DFT results

Calculations on MnNb₄ [I4/m] with HSE06 (remark: without LO-TO splitting) yield a highest-frequency Γ mode without LO–TO splitting of 251 cm-1.